{"formula": "AuSnBi", "sg": "F-43m, cubic", "xc": "LDA", "remark": "without LO-TO splitting", "highest phonon wavenumber at q = 0 (without LO–TO splitting) [cm-1]": 98}